YNi4 (C2/m) was studied in r2SCAN, where its Y-4d N(E$_{F}$) per eV per Y atom equals 0.34 and its Ni-3d N(E$_{F}$) per eV per Ni atom equals 0.78.
Within r2SCAN, LaMgB (Cmcm) is found to have a La-5d N(E$_{F}$) per eV per La atom of 0.98, a La-4f N(E$_{F}$) per eV per La atom of 0.11 and a B-2p N(E$_{F}$) per eV per B atom of 0.18.
YNiP (P$\bar{6}$m2) was studied in r2SCAN, where its Y-4d N(E$_{F}$) per eV per Y atom equals 0.77, its Ni-3d N(E$_{F}$) per eV per Ni atom equals 0.38 and its P-3p N(E$_{F}$) per eV per P atom equals 0.18.
AgInSn (Ima2) was studied in r2SCAN, where its Ag-4d N(E$_{F}$) per eV per Ag atom equals 0.066, its In-5s N(E$_{F}$) per eV per In atom equals 0.15, its In-5p N(E$_{F}$) per eV per In atom equals 0.32, its Sn-5s N(E$_{F}$) per eV per Sn atom equals 0.11 and its Sn-5p N(E$_{F}$) per eV per Sn atom equals 0.45.
VCoAs (P$\bar{6}$2m) was studied in r2SCAN, where its V-3d N(E$_{F}$) per eV per V atom equals 0.86, its Co-3d N(E$_{F}$) per eV per Co atom equals 0.64, its As-4s N(E$_{F}$) per eV per As atom equals 0.007 and its As-4p N(E$_{F}$) per eV per As atom equals 0.092.
Ti$_{2}$CuAu$_{2}$ (C2/m) was studied in r2SCAN, where its Ti-3d N(E$_{F}$) per eV per Ti atom equals 0.96, its Cu-3d N(E$_{F}$) per eV per Cu atom equals 0.060 and its Au-5d N(E$_{F}$) per eV per Au atom equals 0.070.
Within r2SCAN, La$_{6}$Co$_{2}$Zn (Immm) is found to have a La-5d N(E$_{F}$) per eV per La atom of 0.81, a La-4f N(E$_{F}$) per eV per La atom of 0.089, a Co-3d N(E$_{F}$) per eV per Co atom of 0.56 and a Zn-3d N(E$_{F}$) per eV per Zn atom of 0.017.
Fe$_{2}$CrAl (P4mm) was studied in r2SCAN, where its Fe-3d N(E$_{F}$) per eV per Fe atom equals 0.38, its Cr-3d N(E$_{F}$) per eV per Cr atom equals 0.67 and its Al-3p N(E$_{F}$) per eV per Al atom equals 0.066.
Within r2SCAN, Ho$_{4}$FeGa$_{12}$ (Im$\bar{3}$m) is found to have a Ho-5d N(E$_{F}$) per eV per Ho atom of 0.23, a Fe-3d N(E$_{F}$) per eV per Fe atom of 0.83, a Ga-4s N(E$_{F}$) per eV per Ga atom of 0.053 and a Ga-4p N(E$_{F}$) per eV per Ga atom of 0.14.
Mg$_{17}$GaAl$_{11}$ (Cm) was studied in r2SCAN, where its Ga-4s N(E$_{F}$) per eV per Ga atom equals 0.087, its Ga-4p N(E$_{F}$) per eV per Ga atom equals 0.31 and its Al-3p N(E$_{F}$) per eV per Al atom equals 0.31.
Within r²SCAN+U, Ag$_{2}$CuBrCl$_{3}$ (R$\bar{3}$m) is found to have an Ag-4d N(E$_{F}$) per eV per Ag atom of 0.62, a Cu-3d N(E$_{F}$) per eV per Cu atom of 0.91, a Br-4p N(E$_{F}$) per eV per Br atom of 0.89 and a Cl-3p N(E$_{F}$) per eV per Cl atom of 0.54.
Within r2SCAN, MgPd5Ag2 (I4/mmm) is found to have a Pd-4d N(E$_{F}$) per eV per Pd atom of 0.91 and an Ag-4d N(E$_{F}$) per eV per Ag atom of 0.077.
CaNiZn (Imma) was studied in r2SCAN, where its Ca-3d N(E$_{F}$) per eV per Ca atom equals 0.53, its Ni-3d N(E$_{F}$) per eV per Ni atom equals 0.54 and its Zn-3d N(E$_{F}$) per eV per Zn atom equals 0.016.
BaCaAu$_{2}$Ge$_{2}$ (P$\bar{3}$m1) was studied in r2SCAN, where its Ba-5d N(E$_{F}$) per eV per Ba atom equals 0.51, its Ca-3d N(E$_{F}$) per eV per Ca atom equals 0.29, its Au-5d N(E$_{F}$) per eV per Au atom equals 0.13, its Ge-4s N(E$_{F}$) per eV per Ge atom equals 0.018 and its Ge-4p N(E$_{F}$) per eV per Ge atom equals 0.62.
Within r2SCAN, La$_{2}$Ga$_{3}$Si (P$\bar{6}$m2) is found to have a La-5d N(E$_{F}$) per eV per La atom of 0.69, a La-4f N(E$_{F}$) per eV per La atom of 0.063, a Ga-4s N(E$_{F}$) per eV per Ga atom of 0.014, a Ga-4p N(E$_{F}$) per eV per Ga atom of 0.14 and a Si-3p N(E$_{F}$) per eV per Si atom of 0.16.
Within r2SCAN, Mn3Ni12Zn (P4/mmm) is found to have a Mn-3d N(E$_{F}$) per eV per Mn atom of 0.19, a Ni-3d N(E$_{F}$) per eV per Ni atom of 0.47 and a Zn-3d N(E$_{F}$) per eV per Zn atom of 0.022.